Simulation summary

r2SCAN meta-GGA run on BaSrAl4 [F-43m] finished: 400–700 nm absorption cross section per volume of a sphere in water in the small-particle limit = 17 μm²/μm³, 700–1350 nm absorption cross section per volume of a sphere in water in the small-particle limit = 4.9 μm²/μm³
r2SCAN meta-GGA run on chromium aluminum boride (CrAlB4) [Immm, no. 71] finished: 400–700 nm absorption cross section per volume of a sphere in water in the small-particle limit = 11 μm²/μm³, 700–1350 nm absorption cross section per volume of a sphere in water in the small-particle limit = 6.3 μm²/μm³
r2SCAN meta-GGA run on CaYZnAl intermetallic [F-43m, no. 216] finished: 400–700 nm absorption cross section per volume of a sphere in water in the small-particle limit = 15 μm²/μm³, 700–1350 nm absorption cross section per volume of a sphere in water in the small-particle limit = 8.5 μm²/μm³
r2SCAN meta-GGA run on La8NiAu2 intermetallic [C2/m, no. 12] finished: 400–700 nm absorption cross section per volume of a sphere in water in the small-particle limit = 17 μm²/μm³, 700–1350 nm absorption cross section per volume of a sphere in water in the small-particle limit = 3.8 μm²/μm³
r2SCAN meta-GGA run on barium aluminum germanide (Ba2Al7Ge) [P-4m2, no. 115] finished: 400–700 nm absorption cross section per volume of a sphere in water in the small-particle limit = 11 μm²/μm³, 700–1350 nm absorption cross section per volume of a sphere in water in the small-particle limit = 4.4 μm²/μm³
r2SCAN meta-GGA run on iron tin sulfide (Fe3Sn2S2) [R-3m, no. 166] finished: 400–700 nm absorption cross section per volume of a sphere in water in the small-particle limit = 15 μm²/μm³, 700–1350 nm absorption cross section per volume of a sphere in water in the small-particle limit = 5.3 μm²/μm³
r2SCAN meta-GGA run on terbium rhodium carbide (TbRh3C) [Pm-3m, no. 221] finished: 400–700 nm absorption cross section per volume of a sphere in water in the small-particle limit = 10 μm²/μm³, 700–1350 nm absorption cross section per volume of a sphere in water in the small-particle limit = 3.6 μm²/μm³
r2SCAN meta-GGA run on SrPdAgGa2 intermetallic [P4/nmm, no. 129] finished: 400–700 nm absorption cross section per volume of a sphere in water in the small-particle limit = 30 μm²/μm³, 700–1350 nm absorption cross section per volume of a sphere in water in the small-particle limit = 3.2 μm²/μm³
r2SCAN meta-GGA run on P2 S3 Sc6 Sn1 [C2/m, no. 12] finished: 400–700 nm absorption cross section per volume of a sphere in water in the small-particle limit = 19 μm²/μm³, 700–1350 nm absorption cross section per volume of a sphere in water in the small-particle limit = 11 μm²/μm³
r2SCAN meta-GGA run on RhPt6Zn [P4/mmm] finished: 400–700 nm absorption cross section per volume of a sphere in water in the small-particle limit = 12 μm²/μm³, 700–1350 nm absorption cross section per volume of a sphere in water in the small-particle limit = 2.6 μm²/μm³
r2SCAN meta-GGA run on InGa2Sn2 intermetallic [I4/mmm, no. 139] finished: 400–700 nm absorption cross section per volume of a sphere in water in the small-particle limit = 6.3 μm²/μm³, 700–1350 nm absorption cross section per volume of a sphere in water in the small-particle limit = 2.3 μm²/μm³
r2SCAN meta-GGA run on zirconium ruthenium carbide (Zr2Ru6C) [Fm-3m, no. 225] finished: 400–700 nm absorption cross section per volume of a sphere in water in the small-particle limit = 8.3 μm²/μm³, 700–1350 nm absorption cross section per volume of a sphere in water in the small-particle limit = 6.0 μm²/μm³
r2SCAN meta-GGA run on Mg2Pd3Ag intermetallic [P-3m1, no. 164] finished: 400–700 nm absorption cross section per volume of a sphere in water in the small-particle limit = 25 μm²/μm³, 700–1350 nm absorption cross section per volume of a sphere in water in the small-particle limit = 4.8 μm²/μm³
r2SCAN meta-GGA run on LaPd4Cu2 [I4/mmm] finished: 400–700 nm absorption cross section per volume of a sphere in water in the small-particle limit = 16 μm²/μm³, 700–1350 nm absorption cross section per volume of a sphere in water in the small-particle limit = 5.5 μm²/μm³
r2SCAN meta-GGA run on lanthanum gold aluminum germanide (La3AuAl3Ge2) [P-62m, no. 189] finished: 400–700 nm absorption cross section per volume of a sphere in water in the small-particle limit = 12 μm²/μm³, 700–1350 nm absorption cross section per volume of a sphere in water in the small-particle limit = 3.8 μm²/μm³
r2SCAN meta-GGA run on CaY2As2 [P4/mbm] finished: 400–700 nm absorption cross section per volume of a sphere in water in the small-particle limit = 13 μm²/μm³, 700–1350 nm absorption cross section per volume of a sphere in water in the small-particle limit = 6.3 μm²/μm³
r2SCAN meta-GGA run on Hf2NiAl8 intermetallic [P4/mmm, no. 123] finished: 400–700 nm absorption cross section per volume of a sphere in water in the small-particle limit = 14 μm²/μm³, 700–1350 nm absorption cross section per volume of a sphere in water in the small-particle limit = 5.3 μm²/μm³
r2SCAN meta-GGA run on SrYAuSi3 [Fmmm] finished: 400–700 nm absorption cross section per volume of a sphere in water in the small-particle limit = 13 μm²/μm³, 700–1350 nm absorption cross section per volume of a sphere in water in the small-particle limit = 6.0 μm²/μm³
r2SCAN meta-GGA run on LiScAgIn intermetallic [F-43m, no. 216] finished: 400–700 nm absorption cross section per volume of a sphere in water in the small-particle limit = 12 μm²/μm³, 700–1350 nm absorption cross section per volume of a sphere in water in the small-particle limit = 3.6 μm²/μm³
r2SCAN meta-GGA run on RuRh4 intermetallic [I4/m, no. 87] finished: 400–700 nm absorption cross section per volume of a sphere in water in the small-particle limit = 5.9 μm²/μm³, 700–1350 nm absorption cross section per volume of a sphere in water in the small-particle limit = 1.4 μm²/μm³
r2SCAN meta-GGA run on ω-columbium [P6/mmm, no. 191] finished: 400–700 nm absorption cross section per volume of a sphere in water in the small-particle limit = 11 μm²/μm³, 700–1350 nm absorption cross section per volume of a sphere in water in the small-particle limit = 2.9 μm²/μm³
r2SCAN meta-GGA run on Sc2Ni2Zn intermetallic [P4/mbm, no. 127] finished: 400–700 nm absorption cross section per volume of a sphere in water in the small-particle limit = 17 μm²/μm³, 700–1350 nm absorption cross section per volume of a sphere in water in the small-particle limit = 4.5 μm²/μm³
r2SCAN meta-GGA run on ScAu2Zn4 intermetallic [P42/mnm, no. 136] finished: 400–700 nm absorption cross section per volume of a sphere in water in the small-particle limit = 14 μm²/μm³, 700–1350 nm absorption cross section per volume of a sphere in water in the small-particle limit = 4.5 μm²/μm³
r2SCAN meta-GGA run on Y4PdAg2Al intermetallic [R-3m, no. 166] finished: 400–700 nm absorption cross section per volume of a sphere in water in the small-particle limit = 23 μm²/μm³, 700–1350 nm absorption cross section per volume of a sphere in water in the small-particle limit = 8.2 μm²/μm³